Relaxed structures from a DFT study of these cases:
- an O vacancy with added H near the interface of GeO2 on Ge(001)
- an O vacancy near the interface of GeO2 on Ge(001)

They can include metastable forms and reference structures, such as a clean host or a free molecule. Learned potentials proposed many of the starting structures, and made any amorphous part.

A periodic cell (Ge124H7O62, net moment 1 μB), relaxed in r2SCAN:
193
Lattice="11.3532 0 0 0 11.3532 0 0.4811 -0.3806 28.5721" pbc="T T T"
O 4.987 4.823 0.109
H 4.318 9.311 0.059
O 5.782 0.565 0.556
O 3.148 2.806 0.826
O 8.574 8.215 0.779
H 11.144 5.409 1.018
Ge 7.202 1.353 1.3
Ge 2.025 7.428 1.284
Ge 9.755 9.462 1.306
Ge 1.966 1.627 1.462
Ge 4.266 4.011 1.512
Ge 10.173 4.346 1.528
Ge 3.851 9.164 1.489
Ge 7.442 7.1 1.645
Ge 8.585 11.168 2.645
Ge 2.926 5.615 2.744
Ge 0.182 8.379 2.653
Ge 3.043 11.159 2.728
Ge 0.162 2.728 2.755
Ge 5.903 2.765 2.823
Ge 5.723 8.337 2.852
Ge 8.727 5.579 3.018
Ge 10.053 1.238 4.086
Ge 4.483 1.234 4.166
Ge 1.535 4.175 4.193
Ge 7.173 9.836 4.172
Ge 1.507 9.853 4.155
Ge 7.247 4.144 4.307
Ge 4.383 6.885 4.271
Ge 10.202 7.025 4.263
Ge 3.003 2.697 5.534
Ge 8.688 2.662 5.599
Ge 2.944 8.392 5.582
Ge 8.66 8.429 5.571
Ge 11.445 11.227 5.59
Ge 5.796 5.513 5.703
Ge 0.18 5.556 5.685
Ge 5.839 11.227 5.665
Ge 1.549 1.3 6.968
Ge 10.08 4.107 7.031
Ge 7.253 6.989 7.008
Ge 4.382 9.789 7.02
Ge 10.051 9.816 7.047
Ge 7.27 1.281 7.062
Ge 4.381 4.069 7.063
Ge 1.589 6.973 7.076
Ge 0.155 2.696 8.437
Ge 8.645 5.544 8.416
Ge 5.817 8.373 8.438
Ge 2.954 11.225 8.4
Ge 5.824 2.677 8.468
Ge 2.992 5.525 8.478
Ge 11.478 8.377 8.451
Ge 8.657 11.219 8.495
Ge 7.234 4.14 9.85
Ge 1.568 9.796 9.842
Ge 4.369 1.259 9.853
Ge 10.099 1.288 9.885
Ge 1.556 4.101 9.883
Ge 4.427 6.943 9.883
Ge 10.052 6.943 9.863
Ge 7.22 9.783 9.884
Ge 2.983 2.681 11.301
Ge 8.667 2.745 11.256
Ge 5.819 5.511 11.311
Ge 11.478 5.526 11.272
Ge 2.993 8.381 11.266
Ge 8.636 8.354 11.298
Ge 5.749 11.174 11.271
Ge 11.519 11.191 11.275
Ge 7.164 1.324 12.567
Ge 1.595 1.214 12.717
Ge 4.376 4.113 12.746
Ge 10.081 4.128 12.729
Ge 7.214 6.935 12.734
Ge 1.56 6.958 12.654
Ge 10.1 9.774 12.684
Ge 4.37 9.765 12.77
Ge 8.593 -0.084 13.9
Ge 5.78 2.634 14.116
Ge 11.528 2.647 14.073
Ge 2.938 5.564 14.128
Ge 11.547 8.345 14.125
Ge 8.67 5.57 14.152
Ge 5.771 8.317 14.186
Ge 2.954 11.155 14.242
Ge 10.034 1.207 15.372
Ge 7.303 9.82 15.359
Ge 1.56 4.072 15.505
Ge 7.221 4.087 15.457
Ge 4.449 1.166 15.634
Ge 10.147 6.954 15.584
Ge 4.284 6.957 15.683
Ge 1.545 9.709 15.72
Ge 9.163 8.938 16.65
Ge 8.874 2.847 16.745
Ge 10.919 10.763 16.731
Ge 3.233 2.911 16.891
Ge 11.294 5.237 16.903
Ge 5.666 5.31 16.892
Ge 5.986 11.095 16.917
O 9.944 4.148 17.247
O 4.542 4.011 17.339
Ge 2.949 8.366 17.323
H 6.854 0.643 17.795
O 10.997 0.264 18.309
O 8.377 2.216 18.336
H 0.484 5.569 18.276
O 8.396 8.771 18.265
O 2.484 2.546 18.46
Ge 4.652 9.766 18.474
O 2.063 7.365 18.583
H 6.535 6.73 18.69
O 3.934 -0.163 19.265
O 10.655 7.548 19.452
O 1.201 9.715 19.613
O 7.008 4.247 19.666
Ge 8.384 3.137 19.816
Ge 0.975 7.993 19.821
Ge 9.242 8.558 19.785
O 5.418 8.886 19.823
Ge 11.268 10.88 19.861
Ge 6.436 7.46 20.036
Ge 2.798 3.124 20.079
O 9.928 3.909 20.054
O 4.086 4.317 20.112
O 9.831 10.061 20.456
O 1.386 3.971 20.649
Ge 5.671 4.562 20.788
O 7.997 7.867 20.779
Ge 4.074 0.331 20.927
O 0.458 0.742 20.958
O 3.136 1.781 21.138
O 8.133 2.06 21.167
O 5.782 6.265 21.199
O 5.747 0.693 21.311
Ge 11.13 3.921 21.321
O 1.271 7.613 21.502
O 3.528 10.365 21.924
Ge 6.656 1.962 22.096
O 10.89 5.436 22.119
O 5.903 3.543 22.18
O 10.821 2.726 22.546
Ge 11.431 1.096 22.632
O 5.697 8.501 22.583
Ge 0.426 6.758 22.795
O 10.261 -0.044 23.192
Ge 4.437 9.585 23.191
O 10.439 7.593 23.604
O 1.466 1.029 23.69
O 7.05 1.584 23.736
O 3.505 2.973 23.743
O 7.705 6.438 23.691
Ge 6.119 7.212 23.73
O 4.662 6.199 23.95
O 1.702 6.313 23.912
O 3.235 8.698 24.098
H 3.986 3.687 24.178
O 5.074 10.893 24.163
Ge 3.191 7.008 24.55
O 8 10.406 24.508
Ge 6.635 0.141 24.623
Ge 2.175 2.311 24.648
Ge 9.236 6.746 24.595
Ge 9.606 -0.252 24.813
O 0.979 3.56 24.875
O 10.05 5.27 25.088
O 6.053 8.26 25.155
H 9.585 1.033 25.615
O 10.455 9.793 25.577
Ge 11.239 4.338 25.975
O 8.738 7.626 26.036
O 2.807 1.597 26.113
O 6.516 0.671 26.287
O 3.102 6.766 26.283
O 1.685 10.246 26.431
Ge 7.09 8.002 26.522
O 10.383 3.031 26.787
O 0.469 7.762 26.903
Ge 11.533 9.479 26.886
Ge 2.674 0.164 27.083
O 0.87 5.133 27.197
O 6.377 6.593 27.262
Ge 1.745 6.657 27.419
O 4.224 10.762 27.387
O 6.915 9.441 27.502
Ge 5.961 10.932 27.524
O 8.099 4.336 27.646
Ge 9.35 3.224 28.205
Ge 6.932 5.403 28.428
O 10.819 9.925 28.426
O 1.801 0.578 28.541
O 8.614 1.643 28.516

A periodic cell (Ge124H7O62, net moment 1 μB), relaxed in r2SCAN:
193
Lattice="11.3532 0 0 0 11.3532 0 0.4811 -0.3806 28.5721" pbc="T T T"
O 4.965 4.861 0.091
H 4.328 9.268 0.057
O 5.936 0.374 0.5
O 3.128 2.847 0.811
O 8.548 8.277 0.771
H 11.097 5.454 0.997
Ge 7.224 1.329 1.269
Ge 2.043 7.436 1.302
Ge 9.752 9.492 1.297
Ge 1.928 1.679 1.432
Ge 4.261 4.042 1.494
Ge 10.14 4.388 1.526
Ge 3.839 9.193 1.485
Ge 7.393 7.146 1.565
Ge 0.175 8.397 2.632
Ge 3.006 11.2 2.691
Ge 8.611 11.205 2.656
Ge 0.147 2.786 2.751
Ge 5.891 2.763 2.77
Ge 2.94 5.641 2.759
Ge 5.711 8.375 2.838
Ge 8.667 5.632 2.975
Ge 4.45 1.275 4.134
Ge 10.051 1.293 4.091
Ge 1.484 9.892 4.133
Ge 1.521 4.224 4.192
Ge 10.157 7.066 4.231
Ge 7.163 9.88 4.155
Ge 7.215 4.171 4.266
Ge 4.381 6.932 4.274
Ge 2.988 2.747 5.524
Ge 5.816 -0.073 5.635
Ge 8.667 2.72 5.581
Ge 2.928 8.445 5.566
Ge 8.642 8.482 5.561
Ge 11.438 11.275 5.584
Ge 0.148 5.615 5.662
Ge 5.787 5.551 5.692
Ge 7.239 1.343 7.038
Ge 1.534 1.357 6.963
Ge 10.053 4.171 7.015
Ge 7.235 7.043 6.997
Ge 4.36 9.856 7
Ge 10.027 9.877 7.037
Ge 4.356 4.13 7.057
Ge 1.556 7.037 7.054
Ge 2.94 -0.063 8.395
Ge 11.485 2.766 8.419
Ge 8.63 5.612 8.412
Ge 5.794 8.446 8.416
Ge 11.457 8.444 8.444
Ge 8.627 -0.064 8.476
Ge 5.806 2.744 8.458
Ge 2.96 5.597 8.463
Ge 4.347 1.335 9.846
Ge 7.209 4.218 9.842
Ge 1.542 9.872 9.834
Ge 10.063 1.368 9.864
Ge 1.521 4.179 9.873
Ge 4.389 7.038 9.86
Ge 10.032 7.016 9.862
Ge 7.189 9.86 9.873
Ge 5.724 -0.094 11.272
Ge 11.486 -0.075 11.251
Ge 2.955 2.766 11.284
Ge 8.648 2.831 11.252
Ge 5.789 5.618 11.277
Ge 11.456 5.606 11.285
Ge 8.611 8.436 11.286
Ge 2.961 8.466 11.271
Ge 7.142 1.419 12.565
Ge 1.551 1.309 12.694
Ge 4.336 4.241 12.701
Ge 10.052 4.214 12.746
Ge 1.534 7.045 12.676
Ge 7.18 7.027 12.722
Ge 10.077 9.86 12.662
Ge 4.33 9.866 12.775
Ge 8.587 0.006 13.885
Ge 11.518 2.738 14.088
Ge 5.752 2.801 14.056
Ge 11.509 8.446 14.129
Ge 2.89 -0.087 14.234
Ge 2.918 5.65 14.152
Ge 8.622 5.665 14.156
Ge 5.739 8.413 14.177
Ge 7.263 9.933 15.333
Ge 10.017 1.294 15.371
Ge 4.356 1.406 15.524
Ge 7.154 4.214 15.485
Ge 1.523 4.178 15.551
Ge 10.084 7.068 15.584
Ge 4.281 7.05 15.697
Ge 1.488 9.812 15.739
Ge 5.898 -0.001 16.706
Ge 8.831 2.944 16.701
Ge 9.083 9.031 16.685
Ge 10.847 10.845 16.77
Ge 11.223 5.347 16.907
Ge 3.221 3.073 16.976
Ge 5.667 5.466 17.01
O 9.873 4.255 17.246
Ge 2.91 8.438 17.303
O 4.491 4.206 17.445
H 6.739 0.815 17.687
Ge 4.584 10.029 18.212
O 8.355 2.247 18.266
H 0.419 5.649 18.284
O 8.322 8.797 18.305
O 10.894 0.296 18.37
O 2.57 2.619 18.564
O 2.046 7.436 18.571
H 6.725 9.396 18.876
O 3.798 -0.078 19.188
O 5.865 9.434 19.348
O 10.601 7.545 19.429
O 1.11 9.728 19.631
Ge 8.479 3.033 19.812
Ge 0.918 8.002 19.813
Ge 9.155 8.486 19.839
O 7.091 4.138 19.851
Ge 11.158 10.865 19.904
O 10.062 3.731 20.026
Ge 2.909 3.071 20.222
O 4.226 4.239 20.363
Ge 6.176 7.367 20.446
O 9.738 10.012 20.491
O 1.494 3.881 20.833
O 7.948 7.749 20.818
Ge 4.14 0.222 20.866
O 0.381 0.717 20.997
O 8.288 1.808 21.047
Ge 5.82 4.287 21.069
O 5.856 0.452 21.165
O 3.237 1.668 21.215
Ge 11.185 3.832 21.365
O 1.244 7.566 21.475
O 3.665 10.14 21.741
O 6.149 5.849 21.794
Ge 6.855 1.597 22.018
O 10.884 5.381 22.067
O 6.024 3.102 22.307
O 5.663 8.149 22.303
O 10.804 2.688 22.623
Ge 11.384 1.044 22.681
Ge 0.412 6.696 22.775
Ge 4.534 9.343 23.033
O 10.222 -0.106 23.239
Ge 6.139 6.725 23.487
O 7.359 1.147 23.603
O 10.418 7.516 23.573
O 1.456 0.95 23.686
O 3.508 2.935 23.719
O 7.792 6.109 23.784
O 1.673 6.239 23.904
O 4.58 5.931 23.957
O 3.304 8.53 23.952
O 5.222 10.641 23.97
H 3.892 3.729 24.114
Ge 3.197 6.877 24.524
Ge 6.742 -0.148 24.582
Ge 2.202 2.231 24.619
Ge 9.272 6.632 24.605
O 8.096 10.104 24.661
O 6.084 8.002 24.785
O 1.024 3.474 24.908
Ge 9.665 10.919 24.874
O 10.193 5.248 25.145
O 10.674 9.658 25.503
H 9.588 0.807 25.742
O 2.87 1.466 26.037
Ge 11.328 4.273 26.027
O 8.72 7.568 25.994
O 6.466 0.539 26.168
O 3.099 6.793 26.271
Ge 7.007 7.876 26.257
O 1.798 10.077 26.586
O 10.421 2.998 26.828
Ge 11.586 9.379 26.938
Ge 2.665 0.132 27.118
O 6.317 6.478 27.052
O 11.801 7.658 27.071
O 1.006 5.034 27.233
O 6.707 9.275 27.263
Ge 1.803 6.597 27.459
Ge 5.957 10.85 27.47
O 8.091 4.324 27.626
O 4.219 10.833 27.554
Ge 9.345 3.228 28.204
Ge 6.904 5.429 28.325
O 10.775 9.941 28.39
O 1.737 0.673 28.5
O 8.607 1.645 28.485

A periodic cell (Ge124H7O62, charge +1), relaxed in r2SCAN:
193
Lattice="11.3532 0 0 0 11.3532 0 0.4811 -0.3806 28.5721" pbc="T T T"
O 4.962 4.859 0.088
H 4.329 9.257 0.053
O 5.932 0.368 0.514
O 3.126 2.844 0.811
O 8.547 8.276 0.769
H 11.096 5.45 0.994
Ge 7.223 1.328 1.269
Ge 2.041 7.432 1.299
Ge 9.752 9.491 1.291
Ge 1.923 1.678 1.426
Ge 4.259 4.04 1.489
Ge 10.136 4.384 1.52
Ge 3.837 9.188 1.48
Ge 7.391 7.144 1.557
Ge 0.173 8.395 2.627
Ge 0.145 2.785 2.745
Ge 3.005 11.197 2.681
Ge 8.612 11.203 2.652
Ge 5.89 2.763 2.767
Ge 2.939 5.639 2.755
Ge 5.711 8.373 2.832
Ge 8.666 5.63 2.967
Ge 4.448 1.272 4.125
Ge 10.052 1.29 4.085
Ge 1.484 9.89 4.125
Ge 7.162 9.878 4.147
Ge 1.519 4.221 4.185
Ge 10.156 7.064 4.224
Ge 7.215 4.171 4.261
Ge 4.383 6.93 4.268
Ge 2.987 2.743 5.515
Ge 5.814 -0.076 5.625
Ge 8.666 2.717 5.572
Ge 2.928 8.443 5.556
Ge 8.642 8.479 5.552
Ge 11.439 11.273 5.577
Ge 5.788 5.548 5.687
Ge 0.146 5.612 5.653
Ge 7.238 1.34 7.027
Ge 1.535 1.354 6.956
Ge 4.355 4.126 7.047
Ge 10.053 4.168 7.006
Ge 1.557 7.034 7.044
Ge 7.238 7.042 6.992
Ge 4.36 9.854 6.99
Ge 10.027 9.873 7.028
Ge 2.94 -0.068 8.386
Ge 5.805 2.74 8.445
Ge 11.483 2.762 8.409
Ge 8.633 5.609 8.406
Ge 5.794 8.444 8.406
Ge 11.459 8.442 8.432
Ge 8.627 -0.066 8.465
Ge 2.96 5.593 8.451
Ge 4.348 1.333 9.833
Ge 7.208 4.213 9.829
Ge 4.389 7.034 9.846
Ge 1.54 9.868 9.825
Ge 10.063 1.363 9.854
Ge 1.52 4.175 9.86
Ge 10.039 7.015 9.855
Ge 7.191 9.858 9.862
Ge 11.483 -0.08 11.242
Ge 8.647 2.83 11.238
Ge 5.722 -0.098 11.257
Ge 2.947 2.756 11.27
Ge 5.79 5.616 11.262
Ge 11.463 5.601 11.277
Ge 8.618 8.438 11.276
Ge 2.964 8.461 11.258
Ge 7.152 1.406 12.55
Ge 1.548 1.301 12.685
Ge 4.331 4.237 12.677
Ge 10.055 4.209 12.73
Ge 7.186 7.021 12.703
Ge 1.536 7.05 12.672
Ge 10.081 9.857 12.662
Ge 4.327 9.868 12.757
Ge 8.589 0.001 13.888
Ge 5.717 2.765 14.024
Ge 11.513 2.735 14.073
Ge 2.907 5.623 14.149
Ge 8.646 5.681 14.138
Ge 5.766 8.436 14.145
Ge 11.51 8.442 14.134
Ge 2.881 -0.102 14.225
Ge 7.271 9.934 15.346
Ge 10.038 1.276 15.369
Ge 7.239 4.125 15.414
Ge 4.346 1.38 15.522
Ge 1.497 4.168 15.558
Ge 10.091 7.07 15.597
Ge 4.212 7.177 15.661
Ge 1.482 9.811 15.746
Ge 5.504 5.338 16.574
Ge 5.9 -0.003 16.711
Ge 8.878 2.899 16.747
Ge 9.081 9.023 16.706
Ge 10.849 10.837 16.789
Ge 11.216 5.348 16.927
Ge 3.165 3.017 16.97
O 9.835 4.284 17.243
O 4.447 4.217 17.365
Ge 2.882 8.485 17.378
H 6.738 0.828 17.683
O 8.356 2.237 18.297
H 0.417 5.632 18.305
O 8.318 8.775 18.318
Ge 4.605 10.051 18.251
O 10.901 0.304 18.376
O 2.576 2.607 18.576
O 2.04 7.427 18.595
H 6.738 9.393 18.894
O 3.804 -0.059 19.208
O 10.598 7.535 19.441
O 5.885 9.463 19.374
O 1.102 9.72 19.608
Ge 8.485 3.046 19.841
O 7.102 4.155 19.846
Ge 0.908 7.998 19.841
Ge 9.154 8.477 19.859
Ge 11.162 10.867 19.912
O 10.076 3.73 20.022
Ge 2.913 3.073 20.238
O 4.248 4.223 20.315
Ge 6.177 7.368 20.477
O 9.739 10.012 20.486
O 1.5 3.905 20.815
O 7.952 7.746 20.844
Ge 4.141 0.233 20.895
O 0.393 0.709 21.004
O 8.289 1.828 21.076
Ge 5.825 4.294 21.063
O 5.856 0.478 21.171
O 3.225 1.674 21.233
Ge 11.196 3.843 21.368
O 1.238 7.587 21.502
O 3.672 10.138 21.744
O 6.141 5.857 21.791
Ge 6.852 1.613 22.043
O 10.89 5.395 22.055
O 6.019 3.12 22.31
O 5.664 8.149 22.306
O 10.818 2.693 22.617
Ge 11.39 1.046 22.689
Ge 0.407 6.701 22.796
Ge 4.537 9.344 23.046
O 10.217 -0.093 23.241
Ge 6.137 6.726 23.503
O 7.348 1.168 23.629
O 10.405 7.517 23.579
O 1.465 0.95 23.687
O 3.505 2.943 23.719
O 7.786 6.105 23.788
O 1.672 6.239 23.915
O 4.579 5.932 23.961
O 3.304 8.529 23.955
O 5.226 10.651 23.965
H 3.909 3.718 24.131
Ge 3.197 6.877 24.534
Ge 6.74 -0.14 24.598
Ge 2.207 2.232 24.627
Ge 9.265 6.63 24.615
O 8.095 10.114 24.664
O 6.082 8.011 24.788
O 1.02 3.467 24.909
Ge 9.666 10.924 24.88
O 10.198 5.248 25.136
O 10.675 9.659 25.499
H 9.593 0.81 25.751
O 2.883 1.462 26.036
Ge 11.326 4.27 26.028
O 8.714 7.569 25.999
O 6.455 0.542 26.183
O 3.102 6.794 26.279
Ge 7.002 7.88 26.265
O 1.799 10.075 26.584
O 10.415 2.996 26.825
Ge 11.586 9.378 26.934
O 6.309 6.478 27.049
Ge 2.663 0.13 27.119
O 11.798 7.658 27.069
O 1.004 5.032 27.232
O 6.705 9.278 27.271
Ge 1.798 6.595 27.46
Ge 5.95 10.85 27.483
O 8.088 4.325 27.62
O 4.213 10.832 27.571
Ge 9.338 3.226 28.199
Ge 6.899 5.427 28.319
O 10.774 9.941 28.386
O 1.729 0.677 28.494
O 8.599 1.644 28.482

A periodic cell (Ge124H7O62, charge -1), relaxed in r2SCAN:
193
Lattice="11.3532 0 0 0 11.3532 0 0.4811 -0.3806 28.5721" pbc="T T T"
O 4.973 4.877 0.12
H 4.326 9.281 0.064
O 5.96 0.366 0.511
O 3.137 2.857 0.838
O 8.563 8.289 0.796
H 11.117 5.455 1.017
Ge 7.237 1.33 1.278
Ge 2.044 7.439 1.313
Ge 9.764 9.507 1.318
Ge 1.937 1.686 1.45
Ge 4.273 4.052 1.518
Ge 10.152 4.391 1.538
Ge 3.842 9.195 1.493
Ge 7.403 7.152 1.571
Ge 0.187 8.404 2.65
Ge 3.018 11.201 2.703
Ge 8.62 11.212 2.678
Ge 0.158 2.791 2.769
Ge 5.905 2.764 2.782
Ge 2.947 5.65 2.776
Ge 5.72 8.38 2.845
Ge 8.678 5.637 2.983
Ge 4.465 1.274 4.147
Ge 10.065 1.295 4.109
Ge 1.498 9.895 4.15
Ge 1.534 4.226 4.209
Ge 10.17 7.068 4.244
Ge 7.173 9.88 4.17
Ge 7.231 4.172 4.278
Ge 4.396 6.936 4.287
Ge 3.003 2.745 5.538
Ge 8.681 2.721 5.598
Ge 2.944 8.446 5.582
Ge 8.656 8.481 5.574
Ge 0.1 11.276 5.6
Ge 5.829 -0.076 5.653
Ge 0.161 5.616 5.678
Ge 5.803 5.55 5.702
Ge 1.552 1.353 6.978
Ge 10.071 4.168 7.033
Ge 7.253 7.037 7.009
Ge 4.377 9.85 7.02
Ge 7.257 1.339 7.055
Ge 4.376 4.126 7.07
Ge 1.575 7.034 7.071
Ge 10.045 9.872 7.051
Ge 2.956 -0.068 8.412
Ge 0.151 2.759 8.436
Ge 8.647 5.607 8.428
Ge 5.816 8.435 8.434
Ge 8.648 -0.07 8.493
Ge 5.823 2.738 8.475
Ge 2.981 5.591 8.479
Ge 11.476 8.441 8.46
Ge 4.366 1.326 9.863
Ge 10.09 1.356 9.884
Ge 1.545 4.168 9.887
Ge 7.231 4.208 9.859
Ge 4.416 7.022 9.881
Ge 10.053 7.009 9.876
Ge 7.212 9.849 9.887
Ge 1.564 9.864 9.854
Ge 5.746 -0.109 11.282
Ge 11.513 -0.084 11.28
Ge 2.976 2.754 11.305
Ge 8.67 2.818 11.267
Ge 5.811 5.594 11.305
Ge 11.479 5.596 11.291
Ge 8.635 8.428 11.304
Ge 2.992 8.459 11.284
Ge 7.161 1.4 12.573
Ge 1.585 1.296 12.728
Ge 4.361 4.207 12.736
Ge 1.564 7.029 12.673
Ge 7.205 7.015 12.736
Ge 10.1 9.85 12.688
Ge 10.082 4.201 12.752
Ge 4.361 9.856 12.794
Ge 8.593 -0.009 13.905
Ge 5.773 2.742 14.09
Ge 11.541 2.731 14.109
Ge 11.556 8.431 14.131
Ge 2.936 5.643 14.157
Ge 8.658 5.649 14.158
Ge 5.764 8.398 14.193
Ge 2.939 -0.096 14.272
Ge 10.03 1.284 15.381
Ge 7.293 9.906 15.363
Ge 7.19 4.176 15.458
Ge 4.428 1.33 15.623
Ge 1.568 4.157 15.568
Ge 10.139 7.049 15.575
Ge 4.28 7.041 15.698
Ge 1.544 9.783 15.75
Ge 8.853 2.934 16.734
Ge 9.136 9.003 16.673
Ge 10.902 10.833 16.748
Ge 5.947 -0.117 16.845
Ge 11.264 5.335 16.918
Ge 5.663 5.418 16.871
Ge 3.273 3.058 16.997
O 9.9 4.255 17.229
Ge 2.951 8.44 17.379
O 4.531 4.193 17.488
H 6.83 0.752 17.739
H 6.323 6.042 18.104
O 8.343 8.706 18.232
O 11.037 0.344 18.309
O 8.372 2.269 18.304
H 0.423 5.655 18.304
Ge 4.646 9.958 18.43
O 2.556 2.681 18.572
O 2.001 7.444 18.589
O 3.79 -0.03 19.2
O 10.572 7.601 19.507
O 5.674 9.416 19.723
O 1.133 9.748 19.676
Ge 9.107 8.583 19.814
Ge 8.45 3.071 19.853
O 7.06 4.153 19.872
Ge 0.895 8.026 19.85
Ge 11.2 10.922 19.863
O 10.034 3.778 20.055
Ge 2.905 3.13 20.234
Ge 6.108 7.683 20.271
O 4.207 4.302 20.379
O 9.714 10.147 20.358
O 1.471 3.929 20.831
O 7.877 7.969 20.828
Ge 4.107 0.261 20.891
O 0.395 0.772 20.977
O 8.266 1.84 21.08
Ge 5.801 4.367 21.105
O 5.82 0.478 21.218
O 3.217 1.726 21.222
Ge 11.171 3.868 21.383
O 1.248 7.576 21.506
O 6.133 5.87 21.858
O 3.556 10.267 21.854
Ge 6.819 1.64 22.037
O 10.873 5.398 22.128
O 5.979 3.131 22.311
O 5.567 8.206 22.316
O 10.798 2.705 22.63
Ge 11.387 1.064 22.663
Ge 0.398 6.731 22.806
Ge 4.481 9.4 23.062
O 10.244 -0.116 23.211
Ge 6.095 6.764 23.436
O 7.345 1.181 23.62
O 10.404 7.559 23.598
O 1.437 0.98 23.703
O 3.508 2.965 23.752
O 7.766 6.168 23.811
O 4.533 5.979 23.99
O 1.636 6.294 23.968
O 3.254 8.601 24.012
O 5.195 10.667 24.042
H 3.821 3.819 24.084
Ge 6.734 -0.121 24.588
Ge 2.186 2.265 24.625
Ge 9.243 6.674 24.611
Ge 3.175 6.939 24.553
O 8.098 10.136 24.663
O 6.057 8.022 24.784
Ge 9.666 10.95 24.847
O 1.018 3.52 24.913
O 10.162 5.289 25.181
O 10.675 9.709 25.527
H 9.602 0.859 25.684
O 2.837 1.491 26.05
Ge 11.314 4.314 26.027
O 8.705 7.603 26.018
O 6.493 0.555 26.193
Ge 6.981 7.884 26.242
O 3.079 6.853 26.309
O 1.804 10.083 26.635
O 10.428 3.021 26.834
Ge 11.574 9.415 26.962
Ge 2.661 0.157 27.131
O 6.309 6.484 27.063
O 11.77 7.695 27.135
O 0.987 5.066 27.247
O 6.665 9.269 27.275
Ge 1.781 6.629 27.476
Ge 5.96 10.861 27.475
O 8.088 4.322 27.65
O 4.221 10.895 27.597
Ge 9.357 3.237 28.212
Ge 6.908 5.444 28.328
O 10.766 9.979 28.419
O 1.735 0.701 28.517
O 8.634 1.649 28.506
